- kesterite-type CZTS, mercury-on-zinc substitution (Hg_Zn), 1 in 4: PBE (remark: doubtful: it includes the strain energy of another functional's geometry) substitutional energy 1.38 eV
- SnSi2O6 (C2/c), (001) surface, 5.1 Å film: LDA conduction band minimum below the vacuum level 5.34 eV
- orthorhombic CdMg2 (Cmcm), zinc-on-magnesium substitution (Zn_Mg) (next to 6 Cd and 6 Mg), 1 in 24: PBE substitutional energy 0.27 eV
- CdAu2Ca, (110) film, about 7 Å thick: WC (remark: doubtful) near-Fermi-level density of states (DOS, window half-width ≈ 0.2 eV) 0.430 states/eV per atom
- monoclinic Mg2GeSiN4 (Pc): SevenNet-0 (machine-learned potential) G_VRH 83.06 GPa, Young's modulus E in the Hill approximation 212.0 GPa, Poisson's ratio (Voigt–Reuss–Hill average) 0.276, longitudinal sound velocity vl (polycrystalline) 8.491 km s⁻¹, polycrystalline transverse sound velocity 4.720 km s⁻¹, Debye temperature (elastic) 694.7 K
- orthorhombic NbTaAsP (Imm2): PET-OMat-S (machine-learned potential) atomic volume 16.9 Å³ per atom
- VTaTe4 (P2/m), sheet, 2 layers: PBE magnetic moment 0.25 μB per atom
- PtSn2SSe5, indium-on-tin substitution (In_Sn) (next to 1 S and 5 Se) in a sheet, 25% In: rev-vdW-DF2 (remark: doubtful) workfunction 6.04 eV
- WTi4C5 (R-3m): PBE length of lattice vector a 3.065 angstrom, c-axis lattice parameter 37.73 angstrom
- wurtzite GaAs (P63mc), (11-20) surface, 12.0 Å film: HSE06@PBE calculated energy band gap 1.71 eV [measured: bulk GaAs (phase not stated): band gap = 1.42 eV (crystalline material)]
- HfTiO4 (I-4m2), Nb substituting for Ti, 1 in 5: PBE (remark: doubtful) net magnetic moment of the simulation cell (spin only) 0.111 μB, maximum spin magnetic moment on a single atom 0.030 μB
- rhombohedral Ga4PAs3 (R3m): PBEsol length of lattice vector a 3.964 angstrom, c-axis lattice parameter 38.80 angstrom
- TlBiSe2 (R-3m), (11-20) surface, 6.5 Å film: HSE03 ionization potential (IP) 4.49 eV
- tetragonal silver gallium sulfide, (110) surface plane, 10.0 Å film: PBEsol ionization potential (IP) 5.98 eV
- rhombohedral AgHF2 (silver bifluoride) (R-3m): HSE06 calculated lowest direct bandgap 3.714 eV
- orthorhombic SnGe3 (Fmm2), neutral tin antisite on the germanium site (Sn_Ge) (next to 2 Ge and 2 Sn), 32-atom cell, Sn-rich: r2SCAN ΔEf 0.41 eV
- InGa2PAs2 (I-4m2), (100) surface, 4.0 Å film: HSE06@PBE calculated energy band gap 1.87 eV
- monoclinic W2SSe3 (P2/m), sheet, 2 layers: PBE0@PBE conduction band minimum below the vacuum level 2.96 eV
- trigonal Ge2SbAsTe5 (P3m1): LDA calculated gap between the highest occupied and lowest unoccupied levels 0.035 eV
- monoclinic Al4In4As7Sb (Pm), selenium-on-arsenic substitution (Se_As) (site 6 of 7), 1 in 14: PBE length of lattice vector a 8.530 angstrom, unit cell dimension b 4.273 angstrom, c-axis lattice parameter 12.06 angstrom, ⟨d⟩ from the doped site to its 4 NNs 2.720 angstrom, change in average atomic volume 1.135 %
- monoclinic Si2CO6 (C2), neutral silicon antisite on the carbon site (Si_C), 36-atom cell: LDA mean outward NN displacement Δr around the defect 0.216 angstrom, maximum change in position of a host atom 0.226 angstrom
- AlNi (C2/m): PBE E_form -0.48 eV per atom [measured: AlNi (Pm-3m): formation enthalpy = -0.609 eV/atom (298 K)]
- In3AlSb4 (Cm): PBE Debye temperature (elastic) 205.6 K
- B27 titanium monosilicide: PBEsol atomic volume 14.5 Å³ per atom